Calculated properties

addition channel of the gas-phase MoO2Cl2 + SiH2Cl2 reaction leading to MoO(SiH2ClO)Cl3
functional: CCSD(T)//ωB97X-D3(BJ)
remark: not checked against measurements; its basis overbinds saddles with such heavy atoms, so the barrier is probably too low
enthalpy barrier at 298 K with respect to the free reactants on the singlet potential energy surface: 81.4 kJ mol⁻¹

W(100) without adsorbates, one impact of a neutral 8 eV He atom, incidence ⊥ surface, top-layer W 1.45 Å off the incident axis, another W 1.35 Å off it at depth 1.5 Å, slab T = 0 K, depth from the top host atom (+ below, − above)
functional: r2SCAN molecular dynamics
remark: one trajectory, not a mean
total kinetic energy of the slab atoms after 0.7 fs: 0.00 eV
total kinetic energy of the slab atoms after 4 fs: 0.00 eV
total kinetic energy of the slab atoms after 7.3 fs: 0.00 eV
total kinetic energy of the slab atoms after 10.8 fs: 0.00 eV
total kinetic energy of the slab atoms after 14.5 fs: 0.01 eV
total kinetic energy of the slab atoms after 15.3 fs: 0.02 eV

the reaction CH3C(C)CC(CH3)CHO* → CH3C(C)CC(CH3)CO* + H* on Ru(10-11)
functional: rev-vdW-DF2
d_TS(C-H), breaking bond: 1.53 Å
rigid-slab imaginary frequency at the first-order saddle point, given as a positive number: 785 cm^-1
net adsorbate charge at the transition state from Bader analysis: -1.46 e
zero-point vibrational energy correction to the forward reaction barrier: -0.11 eV

SiF-NH + HF/H3O⁺ reaction (aq, Si–N cleavage, corner site of the Si4(NH)6 cage model of silicon nitride, other corners bearing H), 3 more waters included explicitly, 1 mol dm⁻³ etchant with its components already associated, proceeds associatively
functional: ωB97M-V/C-PCM//B3LYP-D4
remark: this method missed its lab check; the change with temperature is unreliable; ωB97M-V's Si-N barriers are far below those from measured etch rates
log10 of the Eyring rate constant per bond (s⁻¹) at 80 °C and 1 M preassociated etchant: 10.6

the aqueous half-reaction [Fe(OH)2(H2O)4]⁺ + e⁻ ⇌ [Fe(OH)2(H2O)3] + H2O
functional: ωB97M-V/C-PCM//B3LYP-D4 with no outer waters and a literature proton hydration energy
remark: the same calculation in ωB97M-V/SMD missed its lab check
standard electrode potential relative to the standard hydrogen electrode (SHE): 0.50 V

DEA reaction of an isolated Cr(PF3) molecule yielding Cr⁻ and neutral PF3
functional: r2SCAN-D4//ωB97X-D3(BJ)
remark: not checked against measurements
thermochemical onset at 0 K: -0.12 eV

clean CoO(100) slab, reaction Co(HCOO)* + HCOOH(g) → Co(HCOO)2* + H* (on O) at a top Co atom (originally bonded to 5 O), in-plane supercell area: 1.42 nm2
functional: r2SCAN+rVV10
remark: not checked against measurements; a structure isn't fully relaxed
ΔE_uptake of the ligand: -1.44 eV

fcc Al grain boundary (Σ11, asymmetric tilt, planes (441)/(-2-25), rotation axis [1-10])
functional: RPBE
remark: the same calculation in r2SCAN missed its lab check; a lower structure may exist
grain boundary formation energy: 0.400 J/m²

reaction NbF5(g) + 2 SiCl4(g) + 13/2 H2(g) → NbSi2(s) + 8 HCl(g) + 5 HF(g)
functional: RPBE//rev-vdW-DF2
remark: this method missed its lab check, putting depositions too far uphill
reaction energy (electronic): 8.55 eV
Gibbs reaction energy at 200 °C, all gases at 1 bar each: 6.24 eV
Gibbs reaction energy at 300 °C, all gases at 1 bar each: 5.69 eV
Gibbs reaction energy at 400 °C, all gases at 1 bar each: 5.15 eV

amorphous indium zinc oxide with an atomic In:Zn ratio of 1:5, In atom (neighbours O at 2.06, 2.19, 2.21 and 2.28 Å; nearest metal Zn at 2.79 Å; 1.96 Å from the defect) with the most spin in its sphere at an O vacancy (charge +1; the missing O was bonded to 2 In and 2 Zn; nearest metals In at 2.0 Å, Zn at 2.1 Å, In at 2.5 Å, Zn at 2.6 Å and Zn at 3.4 Å)
functional: r2SCAN
remark: a learned potential made the glass; it may ionize in a larger cell; this form is never the stable one in HSE06
s-like net spin within the atom's PAW radius: 0.122 electrons
atomic p spin population (PAW sphere): 0.070 electrons
on-site d spin population (PAW sphere): 0.002 electrons

gaseous Mo(EtCp)(CO)2, name: dicarbonyl(ethylcyclopentadienyl)molybdenum
functional: ωB97X-D3(BJ)
stockholder (Hirshfeld) charge on Mo: 0.38 e
Hirshfeld charge on the EtCp ligand: -0.05 e
net Hirshfeld charge of each carbonyl (CO) ligand: -0.16 e
Hirshfeld spin density on Mo: 0.72
Hirshfeld spin population on the ethylcyclopentadienyl ligand: 0.09
ρ_spin per CO ligand (Hirshfeld): 0.09

the gas-phase ion-pair formation e⁻ + GeCl3(NHMe) → GeCl2(NHMe)⁺ + Cl⁻ + e⁻
functional: ωB97M-V//ωB97X-D3(BJ)
remark: not checked against measurements
thermochemical onset at 0 K: 7.73 eV